Task: estimate the DFT-HSE06 result for Ga4Al2P3Sb3 (P-4m2) (P-4m2 ordering, 22% unlike pairs) (remark: doubtful: it includes the strain energy of another functional's geometry).
Answer: energy relative to the P-4m2 order with 44% unlike pairs -0.957 meV/atom